Simulation summary

lead uranate (Pbcm) / r2SCAN+rVV10 / net spin moment 0.00 Bohr magnetons per atom
BaRaPo2 (Fd-3m) / hybrid DFT (HSE06) / calculated Eg 2.23 eV
RbCsO (P2/m) / DFT (r2SCAN) / calculated Eg 1.02 eV
SnCu2Tl2S4 (Ibam), gap: HSE06, wavelength: 589, thickness: 500 / an independent-particle absorption spectrum (r2SCAN, shifted to HSE06's gap) / calculated optical absorption edge minus bandgap 0.68 eV / spread of the absorption onset energy E_onset between polarisations 0.12 eV / optical absorption coefficient α at 589 nm 10.12 per μm / theoretical maximum solar cell efficiency for a film 500 nm thick 14.5 % / index of refraction n for 589 nm light 3.56 / birefringence value (Δn) at λ = 589 nm 0.311
Al8Mn4Y (I4/mmm) / DFT (PBE) / maximum local magnetic moment 1.73 Bohr magnetons / μ_0M_s 0.00 T / absolute DOS spin polarization at EF 0.0 % / energy gain of the FM state over the most stable alternative spin configuration -46 meV per magnetic atom
CrTlSe2 (R3m) / r2SCAN+rVV10 (remark: the magnetic order is undecided) / net spin moment 0.75 Bohr magnetons per atom
InGaTe2 (C2/m) / r2SCANh / ΔHf -0.47 eV per atom
Hf6Ir8Be8Si7 (Fm-3m) / DFT (r2SCAN) / net spin moment 0.00 Bohr magnetons per atom